First-principles data

Formula, Symmetry, System, Theory, Remark, Result
3C-SiC, F-43m, "hydrogen-oxygen pair (H_i–O_C), 3C polytype, charge +1, C2v symmetry, atom: the defect's H, with 2 Si and 1 O as neighbours", r2SCAN, -, on-site IFC along the stiffest principal axis (rest of the lattice fixed) 12.3 eV/Å²; self-force constant along the middle principal axis with the rest of the lattice frozen 5.22 eV/Å²; smallest eigenvalue of the on-site force-constant matrix with all other atoms held fixed 3.36 eV/Å²; harmonic zero-point energy difference (H minus D) 71 meV
amorphous Ga-Zn-O with Ga:Zn = 1:5, -, "O atom (neighbours Ga at 1.83 Å (which has 4 O), Zn at 1.99 Å (4 O), Zn at 2.02 Å (4 O), Zn at 2.27 Å (5 O)), quenched structure 6, no defects, broadening of 1 eV, energy axis shifted so the ZnO peak matches experiment", r2SCAN with a full core hole, such values missed their lab check; a learned potential made the glass, oxygen K-edge photoabsorption onset (defined by σ reaching 0.25 Mb) 531.79 eV; intensity-weighted mean energy of the O K-edge absorption (528–548 eV) 538.56 eV; position of the only O K-edge absorption peak 537.5 eV
a Si dangling bond (backed by two Si and one O) near the interface of HfO2 on Si(001), -, "0.4 Å into the Si from interface 1, the upper (001) face of Si against HfO2, total charge 0, reaction: Si• + H2 → Si-H + H", RPBE, one path at one site in one model; the same calculation in HSE06 missed its lab check, reaction energy at infinite separation of reactants and products 1.18 eV
"SiH2I2* → SiH2I* + I* elementary reaction on Si-terminated IrSi ((011) facet, axes b < a < c) with an F precoverage of 5.1 per nm²", -, slab cell with a surface area of 1.57 nm², r2SCAN+rVV10//rev-vdW-DF2, the same calculation in rev-vdW-DF2 missed its lab check on clean surfaces' barriers; it may split as it lands, reaction barrier measured from the adsorbed reactant 0.55 eV
wet-chemical oxidation by aqueous ClO⁻ of the Si-H bond in SiF3-H, -, "3 extra explicit H2O, [etchant] = 1 M, multistep oxidation pathway", ωB97M-V/C-PCM//B3LYP-D4, "this method missed its lab check; no saddle was found, so a constrained structure stands in for it", "relative Gibbs energy of TS1 (Si-O formation, 25 °C, separated reactants taken as zero) 32.3 kJ mol⁻¹"
β-Si3N4(0001) with surface densities of 6.0 nm⁻² for NH2 and 6.0 nm⁻² for NH, -, "band of the symmetric Si-N stretch of N bonded to Hf and two Si (mixed with the Si-N stretch of NH bonded to Hf and Si; one mode per cell) at the reacting site after the step N-H* + N-Hf(NH2)3* → (N)2Hf(NH2)2* + NH3 (earlier: HfCl4 binds at N-H and loses Cl as HCl, then NH3 replaces the grafted group's Cl with NH2, releasing HCl (three times)), 1.5 nm² per periodic cell", rev-vdW-DF2, the product may have lower forms, mean internuclear distance r of the bonds taking part in the stretch 1.684 angstrom
diamond (C), -, "magnesium-beryllium pair (Mg_C–Be_C), charge +1, spin 1/2, about Cs symmetry, nucleus: C with 4 C at 1.53 to 1.54 Å, 2.38 Å from the atom with the most spin, mean of 2 alike", r2SCAN on HSE06 geometries, in a test radical the isotropic part was over 25% off the all-electron value, ¹³C Fermi contact term a 23.0 MHz; dipolar ¹³C hyperfine coupling constant T (A∥ = a_iso + 2T) 4.88 MHz
the reaction Al(CH3)2Cl* → Al(CH3)2* + Cl* on Al/Cu-terminated η2-CuAl(001) (axes b < c < a), -, -, optB88-vdW//rev-vdW-DF2, this method puts whole depositions too far uphill, "surface reaction energy ΔE, each adsorbate in its own cell 0.15 eV"